Ca2MnGeO6 (space group P21/c), at 600 K by r²SCAN+U -> κ_lat 4.1 W/mK, isotope-pure lattice thermal conductivity (LTC) 4.1 W/mK, lattice thermal conductivity at a grain size of 100 nm 3.5 W/mK, thermal diffusivity of the lattice 1.1 mm²/s, C_V/V 3.71 MJ/(m³ K), anharmonic phonon linewidth as a percentage of phonon frequency (weighted by heat capacity) 4.6